Computed values

rev-vdW-DF2 gives Si₂Cl₆ on the Co/Si-terminated (100) facet of CoSi after preadsorption of 1.9 Cp rings per nm² (simulation cell of 1.56 nm² in the surface plane) a shortest bond from adsorbate Si to surface Co of 2.27 Å, a shortest bond from adsorbate Cl to surface Co of 2.30 Å, a longest Cl-Si bond length within the adsorbate of 2.44 Å and a Si-Si bond length within the adsorbate of 2.38 Å.